Computed values

Within PW6B95-D3(BJ)//ωB97X-D3(BJ), gaseous Ni(CH2CHCH2)Br is found to have a singlet–triplet gap (E_T − E_S) of 27.5 kJ mol⁻¹.

gaseous Ni(CH3N(CH3)NH)Cp was studied in PW6B95-D3(BJ)//ωB97X-D3(BJ), where its singlet–triplet gap (E_T − E_S) equals 17.8 kJ mol⁻¹.